PBEsol predicts that Hf1 O8 Sn2 Zr1 (space group P2) has a theoretical Eg of 3.05 eV.

PBEsol predicts that Cd1 Hg1 Se1 Te1 (space group P3m1) ([0001], [11-20] shear strain component = +4.5%) has a theoretical Eg of 0.00 eV.

MS2 predicts that Be4ReGa (space group F-43m) has a theoretical Eg of 0.00 eV.

AM05 predicts that Ta2NbCrV2C4 (space group Pm) has a theoretical Eg of 0.00 eV.